DFT results

crystal; symmetry; system; theory; remark; result
KNaO2Tl2; #8; Zn incorporated on the Tl sublattice (ZnTl) (site 1 of 2), on 1 of 12 sublattice sites; RS-DDH; -; "calculated largest energy gap near the Fermi level 1.514 eV; M_tot per cell 1 μB; largest single-site spin moment (m_max) 0.021 μB"
SrPdTe; I41md; (110) surface, 14.1 Å film; optB88-vdW; -; electron affinity χ 3.42 eV
Al4NiPt4Ru3; #8; Au incorporated on the Pt sublattice (AuPt) (next to 3 Al and 5 Ru), on 1 of 12 sublattice sites; PBEsol; -; substitution energy E_sub 0.82 eV
CoSe2 (0 0 1); #227; film thickness 4.8 Å; PBEsol; -; "nearest-neighbor distance averaged over all atoms 2.242 Å; geometric slab thickness excluding atomic radii 3.084 Å; smallest interatomic separation 2.218 Å"
ZrI2; -; sheet; PBEsol; -; electron affinity χ 3.69 eV
Ba2Nb5O9; #123; K incorporated on the Ba sublattice (KBa), on 1 of 4 sublattice sites; PBEsol+DMFT; -; "maximum PM-phase persistent d-shell moment 0.137 μB; maximum short-time (τ = 0) d-shell moment 1.547 μB"
Hg2ORb4 (1 1 0); #12; film thickness 4.1 Å; LDA; -; E_vac − E_F 2.50 eV
BaOsO3; Pm-3m; neutral Os vacancy, 35-atom cell, from the pure elements; HSE06; doubtful: it includes the strain energy of another functional's geometry; defect formation energy -1.65 eV
CuFePt; #44; -; TASK; -; total magnetic moment per atom 1.20 Bohr magnetons per atom
FePZr; #62; -; HSE06; -; calculated energy band gap 0.00 eV
Mg3Ni4Ti (1 1 0); #123; film thickness 8.4 Å; PBEsol; -; E_vac − E_F 3.99 eV
Zr2TaRh; P4/mmm; neutral Zr-on-Ta antisite, 32-atom cell; PBEsol+DMFT; -; "maximum PM-phase persistent d-shell moment 0.055 μB; maximum short-time (τ = 0) d-shell moment 1.219 μB"